{"compound": "Ni3La2Ge", "space_group": "P-6m2", "system": "+1% equibiaxial strain in (0001)", "method": "GGA-PBEsol", "min. optical phonon freq. at Γ (imag. as negative) [cm^-1]": 76.83}
{"compound": "Ga3GdO6", "space_group": "R3", "system": "+1.2% uniaxial deformation along [0001]", "method": "GGA-PBEsol", "average transverse strain [%]": -0.255}
{"compound": "MoWTaHf", "space_group": "Cmm2", "method": "r²SCAN", "density of electronic states g(E) within roughly 0.2 eV on either side of the Fermi level [states/eV per atom]": 0.945, "average Fermi velocity [10⁵ m/s]": 4.490, "direction-averaged ωp [eV]": 6.580, "direction-averaged resistivity scaling figure of merit (ρ0λ) [10⁻¹⁶ Ω m²]": 7.047}
{"compound": "AlZnSc2", "space_group": "P4/mmm", "system": "+1% equibiaxial strain in (110)", "method": "r²SCAN", "strain along the (110) plane normal [%]": -0.406}
{"compound": "InAu4Sr", "space_group": "F-43m", "method": "rSCAN", "V/N [Å³/atom]": 21.4}
{"compound": "Ca2GeAl", "space_group": "Cmcm", "method": "r2SCAN+D3(BJ)-ATM", "V/N [Å³/atom]": 23.3}
{"compound": "Ca2BaS3", "space_group": "Immm", "method": "PET-OMat-S (machine-learned potential)", "Hill shear modulus [GPa]": 30.54, "VRH Young's modulus [GPa]": 75.94, "Poisson's ratio from the Hill-averaged bulk and shear moduli": 0.243, "polycrystalline longitudinal elastic wave velocity vl [km/s]": 5.285, "S-wave velocity of the polycrystalline material [km/s]": 3.078, "Debye temperature from elastic constants [K]": 339.1}
{"compound": "GaBNAs", "space_group": "P-6m2", "system": "-0.5% equibiaxial strain in (0001)", "method": "r2SCAN+D3(BJ)", "strain-induced change in total energy [meV per atom]": 1.444, "mean biaxial stress (tension positive) [GPa]": -2.823}